Crystal  Symmetry  Theory  Result  expt.
YCrB₂O₆  R-3  r2SCAN+rVV10  density 4.25 g/cm³; energy above competing phases 18 meV/atom; cohesive energy 6.76 eV/atom  -
K₃SbO₄  P2/c  r2SCAN meta-GGA  density 3.88 g/cm³; energy above competing phases 37 meV/atom; cohesive energy 3.76 eV/atom  -
Cs₂Pt₃Se₄ (cesium platinum selenide)  Fmmm  r2SCAN meta-GGA  density 7.19 g/cm³; energy above competing phases -18 meV/atom; cohesive energy 4.01 eV/atom  -
NiAs-type platinum monobismuthide  -  DFT (PBEsol)  density 14.84 g/cm³; energy above competing phases -60 meV/atom; states at Fermi level 0.46 per eV per atom  -
rock salt hafnium monocarbide  -  r2SCAN meta-GGA  density 12.66 g/cm³; energy above competing phases -79 meV/atom; cohesive energy 8.07 eV/atom; states at Fermi level 0.12 per eV per atom  density 12.76 g/cm³ (fcc), cohesive energy 8.05 eV per atom (cubic, atomization energy from thermochemical data at 298 K)
NaBa₁₇Cr₁₂S₃₆ (sodium barium chromium sulfide)  C2  HSE06 hybrid DFT  density 4.42 g/cm³; energy above competing phases 61 meV/atom  -
In₂VTe₄ (indium vanadium telluride)  P-3m1  r2SCAN+rVV10  density 5.67 g/cm³; energy above competing phases -6 meV/atom; cohesive energy 3.36 eV/atom  -
Gd₃CuO₆ (gadolinium copper oxide)  P-1  r2SCAN+rVV10  density 7.95 g/cm³; energy above competing phases 10 meV/atom; cohesive energy 6.44 eV/atom  -
NbSeS  P-3m1  rev-vdW-DF2  density 5.54 g/cm³; energy above competing phases 27 meV/atom; states at Fermi level 1.00 per eV per atom  -
AlBiTeO₆  P312  r2SCAN+rVV10  density 6.87 g/cm³; energy above competing phases 2 meV/atom; cohesive energy 4.78 eV/atom  -
melilite-type BeCa₂Si₂O₇  -  r2SCAN meta-GGA  density 3.12 g/cm³; energy above competing phases -11 meV/atom; cohesive energy 6.34 eV/atom  density 3.113 g/cm³ (gugiaite, X-ray density)
Ni₂GaGe₃ (nickel gallium germanide)  C222₁  r2SCAN meta-GGA  density 7.73 g/cm³; energy above competing phases 52 meV/atom; cohesive energy 4.15 eV/atom; states at Fermi level 0.23 per eV per atom  -
Mo13O33  P1  r2SCAN+U  density 4.77 g/cm³; energy above competing phases 45 meV/atom  -
V₄Ge₂C  Pmma  r2SCAN meta-GGA  density 6.67 g/cm³; energy above competing phases 207 meV/atom; cohesive energy 5.17 eV/atom; states at Fermi level 0.74 per eV per atom  -
Ba2Nd2Cu2Ti2O11  P4/mmm  r2SCAN meta-GGA  density 6.61 g/cm³; energy above competing phases -6 meV/atom  -
scandium antimonide  Pm-3m  r2SCAN meta-GGA  density 5.84 g/cm³; energy above competing phases 452 meV/atom; cohesive energy 3.95 eV/atom; states at Fermi level 0.78 per eV per atom  ScSb (Fm-3m): cohesive energy 774 kJ/mol (heats of formation)
TiMoC₂ (titanium molybdenum carbide)  R-3m  r2SCAN+rVV10  density 6.88 g/cm³; energy above competing phases 109 meV/atom; cohesive energy 7.13 eV/atom; states at Fermi level 0.31 per eV per atom  -
Pd21Pb2P6  Fm-3m  OFR2  density 10.75 g/cm³; states at Fermi level 0.22 per eV per atom  -
Ba2ZnSi2O7  C2/c  r2SCAN+rVV10  density 4.79 g/cm³; energy above competing phases -25 meV/atom; cohesive energy 6.02 eV/atom  Ba2ZnSi2O7 (C2/c): density 4.75 g/cm³ (Eu-doped)
metallic lead  Fm-3m  r2SCAN meta-GGA  density 11.03 g/cm³; energy above competing phases 0 meV/atom; cohesive energy 2.81 eV/atom; states at Fermi level 0.49 per eV per atom  density 11.3 g/cm³ (300 K), cohesive energy 195.2 kJ/mol (enthalpy of atomisation)
LaCuSi (lanthanum copper silicide)  P6₃/mmc  r2SCAN meta-GGA  density 5.93 g/cm³; energy above competing phases -41 meV/atom; cohesive energy 4.83 eV/atom; states at Fermi level 0.30 per eV per atom  -
Hg2CdO2(SeO4)  P-1  r2SCAN+rVV10  density 7.53 g/cm³; energy above competing phases -22 meV/atom; cohesive energy 3.08 eV/atom  -
PrRhI (praseodymium rhodium iodide)  P-3m1  r2SCAN+D4  density 6.58 g/cm³; energy above competing phases -17 meV/atom; states at Fermi level 0.12 per eV per atom  -
PdIn₃₁S₃₂ (palladium indium sulfide)  Cm  r2SCAN meta-GGA  density 5.04 g/cm³; energy above competing phases 47 meV/atom; cohesive energy 3.37 eV/atom  -